DFT results

4H-SiC (space group P63mc), Mo on Si's site, 4H polytype, quasi-cubic (k) Si site, charge +2, no free-carrier scattering, averaged over directions by r2SCAN + T-matrix and Boltzmann transport (remark: this method missed its lab check on dopants that give free carriers; the defect's scattering is probably a little low) => κ_lat(300 K) at a defect concentration of 1×10¹⁷ cm⁻³ 426 W m⁻¹ K⁻¹, phononic thermal conductivity at room temperature with 1 × 10¹⁸ defects per cubic centimeter 406 W m⁻¹ K⁻¹, κ_L at room temperature with 1 × 10¹⁹ defects/cm³ 317 W m⁻¹ K⁻¹, phonon thermal conductivity at room temperature and a defect density of 1 × 10²⁰ cm⁻³ 167 W m⁻¹ K⁻¹